Simulation summary

adsorbate-free Pd(111), surface Pd atom (bonded to 9 Pd, and to 2 C of the adsorbate; 0.1 Å above the adsorbate-free surface's top heavy atom; one of 2 alike) beside reacted MgCp2 (split into C5H5Mg (on Pd) and C5H5 (on Pd)), θ = 0.95 nm⁻² by PBEsol ΔSCF on r²SCAN+rVV10 geometries (remark: its lab check passed, but had no case like this; other products may be lower) → Pd 3d5/2 core-level binding energy (CLBE, Fermi-level reference, aligned to one measured peak) 335.70 eV, Pd 3d5/2 binding energy shift relative to the substrate peak 0.61 eV